Calculated properties

Calculations on an isolated system of one neutral magnesium atom and one neutral lead atom (interaction energy as a fraction of the bare internuclear repulsion, lowest state identified) with scalar-relativistic r²SCAN (remark: not checked against measurements) yield a Coulomb screening function at an internuclear distance of 0.6 Å of 0.0351, a Coulomb screening function at an internuclear distance of 0.7 Å of 0.0247, a Coulomb screening function at an internuclear distance of 0.8 Å of 0.0178 and a Coulomb screening function at an internuclear distance of 0.9 Å of 0.0129.